Simulation summary

gaseous IrCp(py) (name: (cyclopentadienyl)(pyridine)iridium) was studied in ωB97M-V without VV10//ωB97X-D3(BJ) (remark: not checked against measurements), where its isotropic static electronic polarizability equals 21.3 Å3. Sm-doped antipolar orthorhombic Pbca HfO2 with 12.5% Sm on the cation sites and 3.12% charge-compensating O vacancies on the O sites (stress-free, one quasi-random Hf28Sm4O62 cell) was studied in r2SCAN+rVV10 (remark: not checked against measurements), where its ΔE vs. Pca2_1 equals -5.6 meV per formula unit. Within rev-vdW-DF2, an ordered monolayer of the carboxylic acid C11H5F17O2 (R-COOH → RCOO* + ½ H2, R = 1H,1H,2H,2H-perfluorodecyl) on clean Ru(0001) single-crystal surface (2.27 molecules per nm², 1 per cell) is found to have a gauche defect count of the molecular tails of 0 per cell, a mean count of surface attachment bonds of 2 per molecule and an average O(molecule)–Ru(surface) bond distance of 2.09 angstrom. the Ir2Si-terminated MnP-type IrSi(101) / 7 atomic planes of N-terminated rock-salt TiN(111) / Ir2Si-terminated MnP-type IrSi(101) junction (listed from the bottom up, matched at 4:14:4 surface cells, strained by up to 1.5%, each crystal's close-packed rows turned from the last one's by 9° then 9°, the two leads aligned) was studied in r²SCAN (remark: an idealized interface), where its net charge per unit area of the bottom IrSi from Bader analysis equals 7.5 e/nm², its net Bader charge per unit area of the TiN equals -13.6 e/nm² and its Q_Bader/A of the upper IrSi equals 6.1 e/nm². Within r2SCAN+rVV10, a vacuum-separated Hf0.5Zr0.5O2 (100) slab containing 6 cation planes and constructed from the non-centrosymmetric orthorhombic structure (space group Pca2_1) (polar axis c, Hf and Zr in alternate planes, 1×2 cell, bare, doped with 1 La for Hf and 1 interstitial H per 51 Å² cell, dopants in the middle layers) (remark: not checked against measurements; the k-mesh can miss a band edge) is found to have an ionisation energy (face with the higher vacuum level before doping) of 7.53 eV, an ionisation energy (face with the lower vacuum level before doping) of 7.52 eV, an electron affinity (face with the higher vacuum level before doping) of 3.49 eV, an electron affinity (face with the lower vacuum level before doping) of 3.48 eV and a calculated VBM–CBM gap (counting any surface states) of 4.04 eV. Si3H8 adsorbed on Si-terminated MnP-type RhSi(011) (axes b < a < c) was studied in rev-vdW-DF2 (remark: some starts fell apart, so it may be short-lived), where its ΔZPE_ads equals -0.07 eV, its total net Bader charge summed over the adsorbate atoms equals -0.07 e, its adsorption-induced work function change at a coverage of one adsorbate per 1.58 nm² equals -0.26 eV and its highest unscaled harmonic adsorbate frequency ω_max equals 2117 cm-1. a substrate-free Hf0.5Zr0.5O2 film 5 cation layers thick, cut parallel to the (101) plane of the tetragonal P42/nmc crystal (indexed on a 3.6 × 3.6 × 5.2 Å cell, Hf and Zr in alternate planes, with 1 × (O replaced by 2 Cl) on each face per 45 Å² cell) was studied in PBEsol on r2SCAN+rVV10 geometries (remark: not checked against measurements), where its E_surf (mean of both faces, relative to the crystal and free HCl and H2O at 0 K) equals 0.50 J/m², its relative energy (references: monoclinic P21/c bulk, free HCl and free H2O, 0 K) equals 248.3 meV per cation, its bulk energy of the parent phase with respect to monoclinic P21/c bulk equals 106.6 meV per cation, its reaction energy relative to the bare film per O replaced by 2 Cl, consuming HCl and releasing H2O (negative if favorable) equals -2.008 eV and its magnitude of the vacuum-level offset between the two faces equals 0.01 eV. Within r²SCAN, a pair made of an O vacancy and an O vacancy in Cu2O (space group Pn-3m) (charge 0, atom: O with 4 Cu at 1.86 to 1.96 Å, 3.4 Å from the defect) (remark: the vacancy's electrons may be shared out unevenly) is found to have a ground-state Bader charge of O of -1.11 e and a change in O Bader charge relative to the perfect crystal of -0.01 e. Cr on Al's site in α-Al2O3 (space group R-3c) (charge 0, spin 3/2, about C3 symmetry) was studied in r2SCAN on HSE06 geometries, where its sum of Al atomic spin populations equals 0.03 electrons, its sum of Cr atomic spin populations equals 2.78 electrons and its sum of O atomic spin populations equals 0.19 electrons. Within scalar-relativistic ωB97M-V, the C–In pair (neutral atoms, isolated) (lowest electronic state found, relative to the separate atoms) (remark: not checked against measurements) is found to have a V(r = 1 Å) of 48.25 eV, a V(r = 1.1 Å) of 30.86 eV, a V(r = 1.2 Å) of 19.55 eV, a V(r = 1.3 Å) of 12.04 eV, a V(r = 1.4 Å) of 7.023 eV and a V(r = 1.5 Å) of 3.699 eV. A Zn atom (bonded to 4 O; 2.56 Å from the defect) at an O vacancy holding two H (charge +2; as one H on metal and a hydroxyl; the missing O was bonded to 3 In; nearest metals In at 2.1 Å, In at 2.2 Å, In at 2.9 Å, Zn at 3.5 Å and In at 3.6 Å) in a-InZnO (In:Zn = 1:5) was studied in r²SCAN (remark: such values missed their lab check; a learned potential made the glass), where its ⁶⁷Zn quadrupolar coupling constant C_Q equals 12.8 MHz and its η (EFG) equals 0.36. Within optB88-vdW//rev-vdW-DF2, the reaction Co(acac)3(g) + 3 Al(CH3)2Cl(g) → CoAl(s) + 1/2 AlCl3(g) + 3/2 AlCl(g) + 21/4 C2H4(g) + 6 CO(g) + 9/2 CH4(g) (acac: acetylacetonate) (remark: this method missed its lab check, putting depositions too far uphill) is found to have a reaction energy without zero-point or thermal corrections of 10.29 eV, a ΔG at 200 °C with each gas at 1 bar of 0.01 eV, a ΔG at 300 °C with each gas at 1 bar of -1.93 eV and a ΔG at 400 °C with each gas at 1 bar of -3.84 eV.